DFT results

film of indium antimonide (110) (F-43m) on ScAuSn(110) (F-43m)
functional: r2SCAN+rVV10
work of separation W_sep: 1.84 J/m2
shortest nearest-neighbour distance across the interface: 2.78 Å
dipole-induced potential shift at the interface: -0.254 eV

Ti4GeSi3 [P2_1/m]
functional: r2SCAN+rVV10
W_ad on Cu(111) (r²SCAN+rVV10): 2.77 J/m2
interfacial energy γ with the copper (111) surface calculated using r2SCAN+rVV10: 0.78 J/m2
r2SCAN+rVV10 wetting ratio with Cu(111): 0.74